First-principles data

formula & symmetry & system & functional & remark & result \\
\hline
RhSr$_2$O$_4$(101) surface & I4$_1$/acd & O-terminated, with SrO and Rh beneath & DFT (r2SCAN) & - & shift of the outer O atoms toward the vacuum, relative to the slab midplane 0.03 Å \\
LaV$_2$O$_9$I & Pbcm & Si at the vanadium position (Si$_{V}$), Wyck. 4c, x/a = 0.47, y/b = 0.25, z/c = 0 & r²SCAN with HSE06 band edges & further charges may be stable & (0/−) level relative to the valence band maximum 1.39 eV; (0/−) level's depth below the conduction band minimum 2.56 eV \\